According to r2SCAN+rVV10, Rb4Al2S5 (Pna2_1) has a C44 of 10.0 GPa, a C55 of 10.4 GPa and a C66 of 14.2 GPa. According to r2SCAN, Cd6SnO8 (Fm-3m) has a C11 of 194 GPa, a C12 of 101 GPa and a C44 of 53.2 GPa. According to r2SCAN+rVV10, Cs2KPaS4 (P2/m) has a C44 of 22.4 GPa, a C55 of 12.7 GPa, a C66 of 17.7 GPa, a C15 of -0.3 GPa, a C25 of 6.9 GPa and a C35 of -2.3 GPa. At the r2SCAN level, Ca2Zr3O8 (C2/m) shows a C46 of -4.0 GPa.